Simulation summary

Q: What does r2SCAN on HSE06 geometries give for an Al antisite on the N site (AlN) in 2H-aluminum nitride (charge +1, spin 3/2, about C3v symmetry, nucleus: Al with 4 N at 1.88 to 2.12 Å and 4 Al at 2.39 to 2.61 Å, 2.39 Å from the atom with the most spin) (remark: the isotropic part lacks core polarization)?
A: The isotropic ²⁷Al HFCC is 8.55 MHz and the ²⁷Al dipolar hyperfine coupling b (A_∥ = a_iso + 2b) is 5.97 MHz.

Task: estimate the r2SCAN on HSE06 geometries result for Ge on the Al site (GeAl) in corundum (aluminium oxide) (charge -2, spin 1/2, about C3 symmetry, nucleus: Al with 6 O at 1.87 to 2.06 Å, 2.94 Å from the atom with the most spin) (remark: this charge is never the stable one; the isotropic part lacks core polarization).
Answer: isotropic ²⁷Al HFCC 42.4 MHz and ²⁷Al dipolar hyperfine coupling b (A_∥ = a_iso + 2b) 5.33 MHz